Simulation summary

| compound | symmetry | system | theory | remark | result |
|---|---|---|---|---|---|
| ScO2 | C2/m | - | r²SCAN | - | CBM effective mass 1.55 mₑ |
| wurtzite GeC | P63mc | -2.25% biaxial strain in the (0001) plane, other dimensions held | PET-OMat-S (machine-learned potential) | - | strain-induced change in total energy 18.27 meV per atom; mean in-plane stress σ_∥ (positive = tensile) -11.24 GPa |
| cubic antiperovskite Ba3SnO | - | - | DFT-LDA | - | formation energy per atom -1.64 eV per atom |
| MnFe | Cmmm | -1.2% biaxial strain in the (010) plane | HSE12s | doubtful: the run may have ended in a false, metastable or unconverged electronic or spin state | total magnetic moment per atom 2.69 μB/atom |
| Ni6AgAl2 | Fmmm | - | GGA-PBEsol | - | crystallographic density D_x 8.155 g/cm3; nearest-neighbor distance averaged over all atoms 2.426 Å; a-axis lattice constant 3.740 Å; b lattice parameter 9.983 Å; unit-cell edge length c 11.21 Å; d_avg (Ni site to first-shell neighbours) 2.581 Å |
| Mg2ZnSnO4 | C2/m | - | DFT-LDA | doubtful: it relaxed to a cell whose proportions differ from the given one's by over 8% | directional harmonic mean hole mass ⟨1/m_h*⟩⁻¹ 1.375 mₑ |
| ZrRuSi4C6 | Pmm2 | - | GGA-PBEsol | - | volume 11.5 Å³/atom |
| Ta2MoOs | Fm-3m | +1.5% equibiaxial strain in (111) | r²SCAN | - | a-axis lattice constant 6.421 Å; crystallographic density D_x 16.27 g/cm3; nearest-neighbor distance averaged over all atoms 2.728 Å; smallest first-neighbour distance of osmium 2.732 Å; maximum first-shell bond length around osmium 2.797 Å; strain perpendicular to the (111) plane -1.267 % |